{"compound": "W_6 on NH-terminated TiN(111), NH filling every site of the next N layer", "system": "adsorption only, no surface reaction", "method": "RPBE", "remark": "the same calculation in r2SCAN+rVV10 missed its lab check; a larger cell may hold a lower, longer shape; rests on an intact structure that is metastable against reacting with the surface; an idealized termination", "energy of the heaped or upright form less the flat-lying form [eV]": -5.24}